Computed values

Q: What does r2SCAN, intrinsic part, bands filled at 300 K give for Ta3C2 in R-3c?
A: The spin Hall conductivity (r2SCAN) is -767 ħ/e S/cm and the r²SCAN intrinsic SHC for a spin current polarized along its flow direction is 329 ħ/e S/cm.

Q: What does r2SCAN, intrinsic part, bands filled at 300 K give for orthorhombic CuTe5 in Cmcm?
A: The spin Hall conductivity (r2SCAN) is -89 ħ/e S/cm and the r²SCAN intrinsic SHC for a spin current polarized along its flow direction is 460 ħ/e S/cm.

Task: estimate the r2SCAN, intrinsic part, bands filled at 300 K result for rhombohedral Bi9Sb4As3 in R-3m.
Answer: spin Hall conductivity (r2SCAN) 1188 ħ/e S/cm and r²SCAN intrinsic SHC for a spin current polarized along its flow direction 68 ħ/e S/cm

Q: What does r2SCAN, intrinsic part, bands filled at 300 K give for orthorhombic Li2NiIr2Zn in Amm2?
A: The spin Hall conductivity (r2SCAN) is 552 ħ/e S/cm and the r²SCAN intrinsic SHC for a spin current polarized along its flow direction is 415 ħ/e S/cm.

Task: estimate the r2SCAN, intrinsic part, bands filled at 300 K result for tetragonal ThBiSb in P4/nmm.
Answer: spin Hall conductivity (r2SCAN) 164 ħ/e S/cm and r²SCAN intrinsic SHC for a spin current polarized along its flow direction 196 ħ/e S/cm

Q: What does r2SCAN, intrinsic part, bands filled at 300 K give for trigonal Hf3TaN2 in P-3m1?
A: The spin Hall conductivity (r2SCAN) is -569 ħ/e S/cm and the r²SCAN intrinsic SHC for a spin current polarized along its flow direction is 34 ħ/e S/cm.

Q: What does r2SCAN, intrinsic part, bands filled at 300 K give for Hf6O2N in P-31m?
A: The spin Hall conductivity (r2SCAN) is -466 ħ/e S/cm and the r²SCAN intrinsic SHC for a spin current polarized along its flow direction is 98 ħ/e S/cm.

Task: estimate the r2SCAN, intrinsic part, bands filled at 300 K result for tetragonal Ti3WIr4 in I4/mmm.
Answer: spin Hall conductivity (r2SCAN) -121 ħ/e S/cm and r²SCAN intrinsic SHC for a spin current polarized along its flow direction 51 ħ/e S/cm

Q: What does r2SCAN, intrinsic part, bands filled at 300 K give for tetragonal PtIr2O6 in P4_2/mnm?
A: The spin Hall conductivity (r2SCAN) is 67 ħ/e S/cm and the r²SCAN intrinsic SHC for a spin current polarized along its flow direction is 91 ħ/e S/cm.

Q: What does r2SCAN, intrinsic part, bands filled at 300 K give for trigonal PtBi6Te2 in P-3m1?
A: The spin Hall conductivity (r2SCAN) is 670 ħ/e S/cm and the r²SCAN intrinsic SHC for a spin current polarized along its flow direction is 187 ħ/e S/cm.

Q: What does r2SCAN, intrinsic part, bands filled at 300 K give for monoclinic BiRe2O6 in C2/c?
A: The spin Hall conductivity (r2SCAN) is -19 ħ/e S/cm and the r²SCAN intrinsic SHC for a spin current polarized along its flow direction is 241 ħ/e S/cm.

Task: estimate the r2SCAN, intrinsic part, bands filled at 300 K result for rhombohedral Sc5W3IrHg in R3m.
Answer: spin Hall conductivity (r2SCAN) -61 ħ/e S/cm and r²SCAN intrinsic SHC for a spin current polarized along its flow direction 140 ħ/e S/cm

Task: estimate the r2SCAN, intrinsic part, bands filled at 300 K result for RbOs2O6 in Fd-3m.
Answer: spin Hall conductivity (r2SCAN) 185 ħ/e S/cm and r²SCAN intrinsic SHC for a spin current polarized along its flow direction 0 ħ/e S/cm

Q: What does r2SCAN, intrinsic part, bands filled at 300 K give for cubic Ta4Ga2C in Fd-3m?
A: The spin Hall conductivity (r2SCAN) is -770 ħ/e S/cm and the r²SCAN intrinsic SHC for a spin current polarized along its flow direction is 0 ħ/e S/cm.

Q: What does r2SCAN, intrinsic part, bands filled at 300 K give for pyrochlore bismuth iridate?
A: The spin Hall conductivity (r2SCAN) is -145 ħ/e S/cm and the r²SCAN intrinsic SHC for a spin current polarized along its flow direction is 0 ħ/e S/cm.

Task: estimate the r2SCAN, intrinsic part, bands filled at 300 K result for HfTa5N3 in Cm.
Answer: spin Hall conductivity (r2SCAN) -301 ħ/e S/cm and r²SCAN intrinsic SHC for a spin current polarized along its flow direction 289 ħ/e S/cm

Q: What does r2SCAN, intrinsic part, bands filled at 300 K give for PaRe2Ge in Fm-3m?
A: The spin Hall conductivity (r2SCAN) is 10 ħ/e S/cm and the r²SCAN intrinsic SHC for a spin current polarized along its flow direction is 0 ħ/e S/cm.

Q: What does r2SCAN, intrinsic part, bands filled at 300 K give for D024 ZrPd3 in P6_3/mmc?
A: The spin Hall conductivity (r2SCAN) is 60 ħ/e S/cm and the r²SCAN intrinsic SHC for a spin current polarized along its flow direction is 22 ħ/e S/cm.

Q: What does r2SCAN, intrinsic part, bands filled at 300 K give for tetragonal Th3Ge2 in P4/mbm?
A: The spin Hall conductivity (r2SCAN) is -319 ħ/e S/cm and the r²SCAN intrinsic SHC for a spin current polarized along its flow direction is 206 ħ/e S/cm.

Q: What does r2SCAN, intrinsic part, bands filled at 300 K give for TaNb2HO3 in P4/mmm?
A: The spin Hall conductivity (r2SCAN) is -134 ħ/e S/cm and the r²SCAN intrinsic SHC for a spin current polarized along its flow direction is 57 ħ/e S/cm.

Q: What does r2SCAN, intrinsic part, bands filled at 300 K give for hexagonal PtNbO2 in P-6m2?
A: The spin Hall conductivity (r2SCAN) is 230 ħ/e S/cm and the r²SCAN intrinsic SHC for a spin current polarized along its flow direction is 319 ħ/e S/cm.

Task: estimate the r2SCAN, intrinsic part, bands filled at 300 K result for hexagonal BaBiSb in P-6m2.
Answer: spin Hall conductivity (r2SCAN) 137 ħ/e S/cm and r²SCAN intrinsic SHC for a spin current polarized along its flow direction 348 ħ/e S/cm

Q: What does r2SCAN, intrinsic part, bands filled at 300 K give for Li3NiIr5Zn in Cm?
A: The spin Hall conductivity (r2SCAN) is 141 ħ/e S/cm and the r²SCAN intrinsic SHC for a spin current polarized along its flow direction is 371 ħ/e S/cm.

Q: What does r2SCAN, intrinsic part, bands filled at 300 K give for trigonal TaBi7H2 in P-3?
A: The spin Hall conductivity (r2SCAN) is 758 ħ/e S/cm and the r²SCAN intrinsic SHC for a spin current polarized along its flow direction is 201 ħ/e S/cm.